{"formula": "trigonal CsLiWO4 (cesium lithium tungstate)", "sg": "P31c", "xc": "DFT (PBEsol)", "cell volume per atom [A^3/atom]": 19.3}
{"formula": "orthorhombic YPS", "sg": "Pnma", "xc": "DFT (r2SCAN)", "enthalpy of formation [eV per atom]": -1.79}